First-principles data

Crystal  Case  Theory  Remark  ¹⁷O quadrupole coupling C_Q (eQV_zz/h) [MHz]
a-InGaZnO (In:Ga:Zn = 5:1:6)  O atom (bonded to 1 In, 1 Ga and 1 Zn; to 1 In, 1 Ga and 2 Zn without the defect; 1.94 Å from the defect) at an O vacancy holding one H (charge +1; as H on metal; the missing O was bonded to 2 In and 2 Zn; nearest metals Zn at 2.0 Å, In at 2.1 Å, In at 2.1 Å, Ga at 3.7 Å and Ga at 3.7 Å)  LAK on r2SCAN geometries  such values missed their lab check; a learned potential made the glass; includes a lasting rearrangement of the glass  3.05